r2SCAN meta-GGA predicts that Al5Pd3Mg2 [Cmc21, no. 36] has a nearest neighbours (Pd–Al) of 2.51 Å and a nearest neighbours (Mg–Pd) of 2.71 Å.
r2SCAN meta-GGA predicts that AlRhO3 [P63/mmc] has a calculated least direct gap of 2.27 eV.
r2SCAN meta-GGA gives Ga2AgSrSi [Imm2, no. 44] a permittivity at 633 nm (ε1) of 7.2 and a permittivity at 633 nm (ε2) of 19.
r2SCAN+rVV10 gives AuBa6N [P-31m, no. 162] a volume of 50.0 Å³/atom.
r2SCAN meta-GGA predicts that Rh3Mg2As [R-3m, no. 166] has a mean Bader basin volume (Mg) of 6.1 Å³, a mean Bader basin volume (Rh) of 21.9 Å³ and a mean Bader basin volume (As) of 16.6 Å³.
r2SCAN meta-GGA gives SrCa4Al5Sn [P-6m2] a states at the Fermi level per eV per atom of its element (Sr 4d) of 0.24, a states at the Fermi level per eV per atom of its element (Ca 3d) of 0.31, a states at the Fermi level per eV per atom of its element (Al 3p) of 0.33, a states at the Fermi level per eV per atom of its element (Sn 5s) of 0.017 and a states at the Fermi level per eV per atom of its element (Sn 5p) of 0.45.
r2SCAN meta-GGA gives Co6HfSi6 [P6/mmm, no. 191] a nearest neighbours (Co–Si) of 2.33 Å, a nearest neighbours (Si–Si) of 2.33 Å and a nearest neighbours (Hf–Si) of 2.57 Å.
r2SCAN meta-GGA predicts that Mn3B2 [P4/mbm] has a colour CIELAB (L*) of 82, a colour CIELAB (a*) of 1, a colour CIELAB (b*) of 8 and a colour CIELAB (C*) of 8.
r2SCAN+rVV10 gives SnP2S6 [R3, no. 146] an electrons per atom (filled shells, Sn 5s) of 1.2, a band centre from the valence band top (filled shells, Sn 5s) of -7.86 eV, an electrons per atom (filled shells, Sn 5p) of 2.0, an electrons per atom (filled shells, P 3p) of 2.9, an electrons per atom (filled shells, S 3p) of 4.5 and a band centre from the valence band top (filled shells, S 3p) of -2.42 eV.
r2SCAN meta-GGA gives CdCu2O3 [Pmmn, no. 59] a hole mass (along a) of 0.47 m_e, a hole mass (along b) of 8.6 m_e and a hole mass (along c) of 25 m_e.
r2SCAN meta-GGA predicts that CrMo3V6 [P21/m, no. 11] has a formation energy of -0.06 eV/atom.
r2SCAN meta-GGA gives PtK2FrO2 [Pnnm, no. 58] a formation energy of -1.08 eV/atom.